Computed values

Within LC-ωPBE-D3(BJ)/SMD//B3LYP-D4, HF attack on Si(OH)3-C(SiH3)3 (a cluster representing SiC or SiCO) in water leading to Si–C cleavage (associative attack at 1 molar etchant, with 3 more water molecules included explicitly) (remark: this method missed its lab check) is found to have a Gibbs energy change ΔG for forming the prereaction complex from the separated reactants at 25 °C of 17.9 kJ/mol, a Gibbs free energy of the first transition state (Si-F bond formation) relative to the separated reactants at 25 °C of 78.1 kJ/mol, a free-energy difference at 25 °C (first intermediate, an adduct, minus separated reactants) of 42.3 kJ/mol, a ΔG(separated reactants → Int2) at 25 °C, with the bond cleaved and a new substituent on the central atom of 112.1 kJ/mol, a Gibbs free energy change at 25 °C from the separated reactants to the third transition state (3 H transfers) of 117.8 kJ/mol and a relative Gibbs energy of the post-reaction complex (25 °C, separated reactants as zero) of -66.6 kJ/mol.
The ligand transfer F* + Al(CH3)3 → CH3* + AlF(CH3)2, which hands CH3 to a top Al atom (originally bonded to 3 O and 3 F) on fluorinated α-Al2O3(0001), θ(F) = 15.3 nm⁻² (1.37 nm² surface cell) was studied in rev-vdW-DF2//r²SCAN+rVV10 (remark: r2SCAN+rVV10 missed its lab check on barriers; a surface atom is also pulled from its site; the product has a lower form), where its effective barrier including desorption, defined as the largest rise from any state to a later state equals 2.10 eV.
Within LAK on r²SCAN geometries, an O atom (bonded to 1 In, 1 Ga and 2 Zn; 3.27 Å from the defect) at an O vacancy holding one H (charge -1; as H on metal; the missing O was bonded to 1 In, 1 Ga and 2 Zn; nearest metals Zn at 1.9 Å, Zn at 2.1 Å, In at 2.7 Å, Ga at 2.7 Å and Zn at 3.1 Å) in amorphous-phase InGaZnO4 (remark: such values missed their lab check; a learned potential made the glass; metals trap two of the electrons, and in HSE06 such forms are almost never as stable as charge +1) is found to have a ¹⁷O quadrupole coupling C_Q (eQV_zz/h) of 2.05 MHz.
Reacted SiH3 (split into SiH (on Ir) and 2 × H (on Ir)) on adsorbate-free Ir (111) facet (θ = 0.98 nm⁻²) was studied in r²SCAN on r²SCAN+rVV10 geometries (remark: other products may be lower), where its Φ_(surface+adsorbate) equals 5.06 eV.
Within RPBE, a single Mo adatom on the W(110) surface whose outermost layer is one-quarter Ga (remark: not checked against measurements; the added element's arrangement is assumed) is found to have a lowest-barrier direction's hop activation energy of 1.450 eV.
Na_Ti in a-Ti42Si8N50 (averaged over the different sites) was studied in PBEsol on r²SCAN geometries (remark: not checked against measurements; a learned potential made the glass; other atoms move most in some hops; some hops don't start from their lowest state; sites were chosen for an easy hop of the host's atom), where its energy barrier for hopping into an adjacent Ti vacancy equals 0.26 eV.
The reaction N-H* + HfCp(NMe2)3 → N-Hf(C5H5)(NMe2)2* + HNMe2 (HfCp(NMe2)3 = (cyclopentadienyl)tris(dimethylamido)hafnium) at a full inhibitor layer of benzenethiol (bound by PhSH + NH2* → C6H5S* + NH3; 3.4 per nm²), less one molecule per cell, on a-Si3N4 with 4.3 NH2/nm² and 4.3 NH/nm² (A = 1.16 nm², P = 10 Pa) was studied in transition-state theory on rev-vdW-DF2//r²SCAN+rVV10 (remark: not checked against measurements; its edge-sharing tetrahedra may be unusually reactive; one patch of a glass that a learned potential made; the slab has a lower form; with estimated vibrations), where its Arrhenius activation energy referenced to the adsorbed state at 250 °C equals 1.84 eV, its log10 of the rate constant from the adsorbed state in s⁻¹ at 250 °C equals -7.8, its lg(k_rev/s⁻¹), T = 250 °C equals 12.4 and its log10 of the reactive sticking coefficient at 250 °C equals -20.5.
The nitrogen–vacancy complex (N_O–Va_O) in m-ZrO2 (net charge +1, at one O lattice position having 3 Zr atoms 2.05 to 2.16 Å away and another having 4 Zr atoms 2.15 to 2.27 Å away) was studied in r2SCAN meta-GGA, where its net Bader charge of one zirconium atom located 5.1 Å from the centre of the defect equals 2.67 e and its net Bader charge of one oxygen atom located 5.2 Å from the centre of the defect equals -1.35 e.
the second intermediate in the aqueous cleavage of the In-O bond of In(OH)2(H2O)-OIn(OH)2(H2O) (a cluster model of In2O3) by H3PO4 (3 further explicit waters, etchant at 1 mol/L, a path on which the metal first binds the new group; at this point: with the bond whole and a new group other than water on the metal) was studied in ωB97M-V/SMD//B3LYP-D4, where its Wiberg bond index of the In–O bond to the leaving group equals 0.35, its IAO charge on the central In atom equals 1.59 e and its IAO charge on the leaving O equals -0.89 e.
Within r2SCAN meta-GGA, Cl substituting for Si at the (110) twin boundary in MnP-type NiSi (substituting for Si 1.0 Å from the boundary plane, one solute atom per 0.68 nm²) (remark: not checked against measurements) is found to have a segregation energy relative to a substitutional site in bulk NiSi (negative = favorable segregation) of -0.27 eV.
Within PBEsol ΔSCF on r²SCAN+rVV10 geometries, a C atom (in C8H10ORu; bonded to 3 H and C) of reacted RuCpEt(CO)2 (split into C8H10ORu (on Ru) and CO (on Ru)) on adsorbate-free Ru (0001) facet (θ = 0.99 nm⁻²) (remark: not checked against measurements; other products may be lower) is found to have a core-level C 1s binding-energy shift (relative to C bonded to 3 H and C in gaseous RuCpEt(CO)2, after adding the adsorbate-free surface's work function) of -0.62 eV.
a free-standing (011) slab of polar orthorhombic (Pca21) HfO2 with 8 cation layers (top and bottom surfaces each with 1 adsorbed HCl per 37 Å² cell, polar direction c) was studied in r²SCAN on r²SCAN+rVV10 geometries (remark: not checked against measurements; it may have no barrier to the lower form; sensitive to the arrangement of H; only metastable), where its vacuum-level shift on going from the negatively to the positively polarised face equals -2.32 eV.
Si-O bond cleavage in Si(OH)2F-OH by HF2⁻ in aqueous solution (associative attack at 1 molar etchant, with 3 more water molecules included explicitly) was studied in ωB97M-V/C-PCM//B3LYP-D4 (remark: this method missed its lab check; the change with temperature is unreliable), where its log10 of the Eyring rate constant per bond (s⁻¹) at 80 °C and 1 M etchant equals 6.5.
the gas-phase EI fragmentation pathway SiHF2I + e⁻ → SiF2I + H⁺ + 2e⁻ was studied in CCSD(T)//ωB97X-D3(BJ) (remark: not checked against measurements), where its reaction threshold energy from thermochemistry at 0 K equals 17.59 eV.
the gas-phase dissociative ionization e⁻ + TaF5(SMe2) → TaF4(SMe2) + F⁺ + 2 e⁻ was studied in PBE0-D3(BJ)//ωB97X-D3(BJ) (remark: not checked against measurements), where its reaction threshold energy from thermochemistry at 0 K equals 23.51 eV.
Within HSE06 on r²SCAN geometries, an O atom (bonded to 2 Ga and 1 Zn; 2.84 Å from the defect) at interstitial H (charge +1; as a hydroxyl; nearest metals Zn at 2.2 Å, Zn at 2.4 Å, Ga at 2.4 Å, Zn at 2.5 Å and Zn at 2.5 Å) in amorphous In-Ga-Zn oxide (In:Ga:Zn = 1:3:2) (remark: such values missed their lab check; a learned potential made the glass) is found to have a ¹⁷O quadrupole coupling C_Q (eQV_zz/h) of 4.67 MHz.